Computed values

With SCAN0, we obtain for Sc3AlN4 (space group Cmmm) a volume of 10.6 Å³/atom.
Calculations on Ba2TiPdO6 (space group Fm-3m) with PBEsol (remark: without LO-TO splitting) yield a top optical phonon of 720 cm-1.